Calculated properties

[r²SCAN on r²SCAN+rVV10 geometries] a-SiO₂ with OH coverage of 4.1 nm⁻², C atom (in C4H12N, which has no bond to the surface; bonded to 3 H and C; one of 3 alike) of reacted tBuNH2 (turned into C4H12N (with H from the slab, with no bond to the surface)), surface coverage 0.69 nm⁻² (remark: one small patch, and a learned potential made the glass; the surface is metastable, as it has a lower form; other products may be lower): Bader charge on C in the ground state = -0.01 e, net Bader charge of the core-ionized carbon atom, core-hole charge included = -1.10 e, extra electrons in the adsorbate's Bader volumes with the core hole relative to the ground state (overestimate of charge transfer) = 0.06, spread of initial-state C 1s binding-energy shifts over like sites (maximum minus minimum) = 0.38 eV
[r²SCAN on r²SCAN+rVV10 geometries] hydroxylated m-HfO₂(1̄11) with terminal and bridging OH coverages of 2.3 and 2.3 nm⁻², C atom (bonded to 3 H and N; one of 8 alike) of intact adsorbed Hf(NMe2)4, surface coverage 0.76 nm⁻² (remark: at best metastable, as a reacted form is lower): Bader charge on C in the ground state = 0.35 e, net Bader charge of the core-ionized carbon atom, core-hole charge included = -0.77 e, extra electrons in the adsorbate's Bader volumes with the core hole relative to the ground state (overestimate of charge transfer) = 0.15, spread of initial-state C 1s binding-energy shifts over like sites (maximum minus minimum) = 0.81 eV
[r²SCAN on r²SCAN+rVV10 geometries] Mo(110) slab with a p(2×1) array of O adatoms in threefold-coordinated hollows (½ monolayer), C atom (in C5MoO5; bonded to O and Mo, and to Mo of the surface) of reacted Mo(CO)6 (split into C5MoO5 (on Mo and O) and CO (on Mo)), surface coverage 0.89 nm⁻² (remark: other products may be lower): Bader charge on C in the ground state = 0.56 e, net Bader charge of the core-ionized carbon atom, core-hole charge included = -0.09 e, extra electrons in the adsorbate's Bader volumes with the core hole relative to the ground state (overestimate of charge transfer) = 0.97